DFT results

[HSE03] monoclinic AuSn₂ in C2/c, No. 15: mean density of states in a window of roughly ±0.2 eV centred on EF = 0.383 states/eV per atom
[r2SCAN] tetragonal Cu₂Ni in I4/mmm, No. 139, -0.8% [110] uniaxial strain (remark: without LO-TO splitting): highest Γ-point phonon frequency = 257 cm^-1